Simulation summary

LaRuGa2 (Pnma, no. 62) by r2SCAN => formation energy per atom -0.64 eV atom⁻¹
C12H8CuI2N2O4 (P21/c, no. 14) by r²SCAN+rVV10 => formation energy per atom -0.24 eV atom⁻¹
CsRbAu2ZrTe4 (P2, no. 3) by r²SCAN+rVV10 => formation energy per atom -0.88 eV atom⁻¹
LaCo4Ga (P-6m2, no. 187) by r2SCAN => formation energy per atom -0.07 eV atom⁻¹
Ca8RhZn2 (C2/m, no. 12) by r2SCAN => formation energy per atom -0.15 eV atom⁻¹
La6Ag2AuC (P21/c, no. 14) by r2SCAN => formation energy per atom -0.30 eV atom⁻¹
P2O5 (P41212) by r2SCAN => formation energy per atom -2.09 eV atom⁻¹; vs experimental value: P4O10 (hexagonal, R3c): formation enthalpy = -2984 kJ/mol (298 K)
Y3CuGe3 (C2/m, no. 12) by r2SCAN => formation energy per atom -0.85 eV atom⁻¹